Calculated properties

We ran GFN1-xTB (tight binding) on ZrV4N5 (Immm) (+1.2% uniaxial strain along [100]) and found that its E(ε) − E(0) is 0.758 meV atom⁻¹ and its longitudinal stress in uniaxial tension (+) or compression (−) is 3.403 GPa.
When a two-dimensional crystal of SnZrSe$_2$Te$_2$ (under an in-plane biaxial strain of -1.2%) is calculated with DFT (PBE), the E(ε) − E(0) is 2.521 meV atom⁻¹ and the average in-plane stress (tensile positive) is -0.768 N/m.
When trigonal ScGe$_2$SbSe$_5$ (P3m1) ([1-100] axis strained uniaxially by +1.5%) is calculated with rev-vdW-DF2, the E(ε) − E(0) is 1.075 meV atom⁻¹ and the longitudinal stress in uniaxial tension (+) or compression (−) is 0.906 GPa.
When monoclinic InGa$_3$Al$_2$N$_6$ (Cm) (ε$_{biax}$ = -1% in the (001) plane) is calculated with DFT (PBE), the E(ε) − E(0) is 2.410 meV atom⁻¹ and the average in-plane stress (tensile positive) is -3.236 GPa.
When hcp Fe (P63/mmc) (+3% uniaxial strain along [11-20]) is calculated with PET-OMAD-S (machine-learned potential), the E(ε) − E(0) is 11.30 meV atom⁻¹ and the longitudinal stress in uniaxial tension (+) or compression (−) is 11.84 GPa.
We ran DFT (PBEsol) on orthorhombic In$_3$GaTe$_3$Se (Immm) ([100] axis strained uniaxially by +2.4%) (remark: doubtful) and found that its E(ε) − E(0) is 4.361 meV atom⁻¹.
We ran SevenNet-l3i5 (machine-learned potential) on monoclinic InGa$_5$N$_6$ (Cm) (ε$_{biax}$ = -1% in the (001) plane) and found that its E(ε) − E(0) is 2.235 meV atom⁻¹ and its average in-plane stress (tensile positive) is -2.913 GPa.
We ran PET-MAD-S 1.6 (machine-learned potential) on hexagonal BaFe$_2$Al$_9$ (P6/mmm) (-1.5% (0001) biaxial strain, out-of-plane dimension fixed) and found that its E(ε) − E(0) is 4.906 meV atom⁻¹ and its average in-plane stress (tensile positive) is -3.007 GPa.